First-principles data

AM05 run on zirconium monosulfide, thin (100)-oriented layer, about 9 Å thick finished: density of states within about 0.2 eV of the Fermi level = 0.619 states/eV per atom
r²SCAN+SOC run on Al1 Ga3 La1(100) surface (No. 107), 9.0 Å film finished: density of states within about 0.2 eV of the Fermi level = 0.314 states/eV per atom
DFT (r2SCAN) run on Rh2 Sn1(110) surface (No. 62), 8.4 Å film finished: density of states within about 0.2 eV of the Fermi level = 0.868 states/eV per atom
DFT (LDA) run on Co1 Cr3 Te8 (No. 12), atomically thin sheet, 1 layer finished: density of states within about 0.2 eV of the Fermi level = 0.711 states/eV per atom, spin polarisation near the Fermi level = 47.95 %, largest spin moment on one atom = 2.696 μB
DFT (LDA) run on ScHCl (R-3m), sheet, 3 layers finished: density of states within about 0.2 eV of the Fermi level = 0.210 states/eV per atom
DFT (r2SCAN) run on Hf2 N1 Zr1(100) surface (No. 65), 4.8 Å film finished: density of states within about 0.2 eV of the Fermi level = 1.088 states/eV per atom
mBEEF run on MgRhZn, (001) film, about 14 Å thick (on the ordered crystal's own axes) finished: density of states within about 0.2 eV of the Fermi level = 0.442 states/eV per atom
vdW-DF-cx run on Ru5 Sn1 Ti4(101) surface (No. 123), 9.0 Å film finished: density of states within about 0.2 eV of the Fermi level = 0.479 states/eV per atom
hybrid DFT (HSE06) run on Ag3 Mg4 Sn1(11-20) surface (No. 166), 4.7 Å film finished: density of states within about 0.2 eV of the Fermi level = 0.300 states/eV per atom
r²SCAN+SOC run on Ir2Si (Pnma), (100) surface, 13.1 Å film finished: density of states within about 0.2 eV of the Fermi level = 0.574 states/eV per atom
vdW-DF2 run on Mo6 Ta1(0001) surface (No. 166), 6.4 Å film finished: density of states within about 0.2 eV of the Fermi level = 1.095 states/eV per atom
DFT (r2SCAN) run on C2 Sc4 Se1 Sn1(11-20) surface (No. 187), 3.4 Å film (remark: doubtful) finished: density of states within about 0.2 eV of the Fermi level = 0.047 states/eV per atom
LDA+SOC run on La1 Mg2 Zn2, thin (100)-oriented layer, about 9 Å thick (on the ordered crystal's own axes), with Y for the outermost La finished: density of states within about 0.2 eV of the Fermi level = 0.740 states/eV per atom
DFT-PBEsol run on NbO (Pm-3m), (110) surface, 3.9 Å film finished: density of states within about 0.2 eV of the Fermi level = 0.821 states/eV per atom
DFT-PBEsol run on La1 Pd2 Zr1, thin (110)-oriented layer, about 7 Å thick (on the ordered crystal's own axes), with Lu for the outermost La (remark: doubtful) finished: density of states within about 0.2 eV of the Fermi level = 0.825 states/eV per atom
TASK run on Ir1 Si1 Y1(010) surface (No. 62), 8.4 Å film finished: density of states within about 0.2 eV of the Fermi level = 0.471 states/eV per atom